First-principles data

| Crystal | Symmetry | System | Theory | Remark | Result | lab value |
|---|---|---|---|---|---|---|
| Pt$_{3}$Sn | #225 | - | DFT-r2SCAN | - | N(E) within ~0.2 eV of E$_{F}$ 0.441 states/eV per atom; average Fermi velocity 8.041 10⁵ m/s | - |
| Rb2HgF6 | Fm-3m | - | DFT-PBEsol | doubtful: the average over energy may be far from the value at the Fermi level itself, and can even change the other way | N(E) within ~0.2 eV of E$_{F}$ 0.982 states/eV per atom | - |
| TiSTe | #156 | - | DFT-r2SCAN | - | N(E) within ~0.2 eV of E$_{F}$ 0.380 states/eV per atom | - |
| WPtS3Se | Pm | - | rev-vdW-DF2 | - | N(E) within ~0.2 eV of E$_{F}$ 0.440 states/eV per atom | - |
| A15 V3Ir | Pm-3n | +2.4% biaxial strain in the (110) plane | optB86b-vdW | doubtful | N(E) within ~0.2 eV of E$_{F}$ 0.769 states/eV per atom | - |
| HfSiCSn | #25 | - | DFT-r2SCAN | doubtful | N(E) within ~0.2 eV of E$_{F}$ 0.557 states/eV per atom | - |
| CsTcF$_{6}$ | #166 | - | optPBE-vdW | doubtful: the average over energy may be far from the value at the Fermi level itself, and can even change the other way | N(E) within ~0.2 eV of E$_{F}$ 1.920 states/eV per atom | - |
| CaPdGa2Ge | I4mm | - | DFT-r2SCAN | - | N(E) within ~0.2 eV of E$_{F}$ 0.297 states/eV per atom | - |
| Mo8Cr | I4/mmm | +1% biaxial strain in the (001) plane | DFT-r2SCAN | - | N(E) within ~0.2 eV of E$_{F}$ 0.581 states/eV per atom; E$_{strain}$ 5.311 meV per atom; mean biaxial stress (tension positive) 5.340 GPa | - |
| Ti$_{2}$IrPtNi$_{2}$Tl$_{2}$ | #115 | - | DFT-PBEsol | - | N(E) within ~0.2 eV of E$_{F}$ 0.897 states/eV per atom | - |
| ZnNbF$_{6}$ | #225 | ε$_{biax}$ = -1% in the (001) plane | DFT-PBEsol | doubtful: the average over energy may be far from the value at the Fermi level itself, and can even change the other way | N(E) within ~0.2 eV of E$_{F}$ 1.807 states/eV per atom | - |
| Sc$_{3}$Pt$_{2}$Ga | #71 | ε$_{biax}$ = -0.5% in the (010) plane | DFT-r2SCAN | - | N(E) within ~0.2 eV of E$_{F}$ 0.496 states/eV per atom; E$_{strain}$ 0.597 meV per atom; mean biaxial stress (tension positive) -0.798 GPa | - |
| IrNiSi$_{4}$ | #166 | +1.6% uniaxial deformation along [0001] | DFT-PBEsol | - | N(E) within ~0.2 eV of E$_{F}$ 0.216 states/eV per atom; E$_{strain}$ 2.073 meV per atom; uniaxial stress (+ tensile, − compressive) 2.693 GPa | - |
| Ca2Pt2GaSn3 | Cm | at 0.5 GPa | r2SCAN+SOC | - | N(E) within ~0.2 eV of E$_{F}$ 0.293 states/eV per atom | - |
| PrMgPO | #166 | - | DFT-PBEsol | - | N(E) within ~0.2 eV of E$_{F}$ 1.698 states/eV per atom; spin polarization around the Fermi energy 100 %; highest spin moment of any atom 1.867 Bohr magnetons | - |
| Sr$_{2}$CuPd$_{3}$P$_{4}$ | #115 | - | MS1 | - | N(E) within ~0.2 eV of E$_{F}$ 0.361 states/eV per atom | - |
| Ni5LiP | P4/mmm | +4.5% uniaxial strain along [110] | DFT-HSE06 | doubtful: the cells may be in different spin or electronic states, so their differences needn't come from the stated change | N(E) within ~0.2 eV of E$_{F}$ 0.311 states/eV per atom; spin polarization around the Fermi energy -14.67 %; highest spin moment of any atom 0.947 Bohr magnetons; E$_{strain}$ -6.052 meV per atom; uniaxial stress (+ tensile, − compressive) 7.127 GPa | - |
| SrRu$_{2}$Ga$_{2}$ | #139 | - | TM | - | N(E) within ~0.2 eV of E$_{F}$ 1.016 states/eV per atom | - |
| Eu$_{3}$HgSTe$_{3}$ | #160 | ε$_{biax}$ = +3% in the (11$\bar{2}$0) plane | DFT-PBEsol | - | N(E) within ~0.2 eV of E$_{F}$ 1.969 states/eV per atom; spin polarization around the Fermi energy 91.05 %; highest spin moment of any atom 6.800 Bohr magnetons; E$_{strain}$ 10.88 meV per atom; mean biaxial stress (tension positive) 1.932 GPa | - |
| Al$_{4}$Ni$_{3}$Ag | #115 | -0.8% uniaxial deformation along [001] | optB88-vdW | - | N(E) within ~0.2 eV of E$_{F}$ 0.347 states/eV per atom | - |
| MnPd$_{2}$Al | #139 | - | v2-sregTM | - | N(E) within ~0.2 eV of E$_{F}$ 0.369 states/eV per atom; average Fermi velocity 5.492 10⁵ m/s; spin polarization around the Fermi energy -18.45 %; highest spin moment of any atom 3.731 Bohr magnetons | MnPd2Al (phase not stated): ordered moment = 4.4 μB (for Mn, disordered, neutron diffraction) |
| NiAgIn$_{4}$ | #123 | - | DFT (LDA) | - | N(E) within ~0.2 eV of E$_{F}$ 0.375 states/eV per atom | - |
| Zr$_{3}$Nb$_{3}$Ir$_{2}$ | #25 | - | DFT-PBEsol | - | N(E) within ~0.2 eV of E$_{F}$ 0.823 states/eV per atom; Hill-averaged shear modulus G$_{H}$ 67.23 GPa; Young's modulus (Voigt–Reuss–Hill average) 180.7 GPa; Hill-averaged Poisson ratio 0.344; longitudinal acoustic velocity (polycrystalline average) 5.084 km s⁻¹; polycrystalline transverse sound velocity 2.482 km s⁻¹ | - |
| Pt2Pd2Co5 | C2/m | - | DFT-PBEsol | - | N(E) within ~0.2 eV of E$_{F}$ 0.977 states/eV per atom; spin polarization around the Fermi energy -62.68 %; highest spin moment of any atom 1.835 Bohr magnetons | - |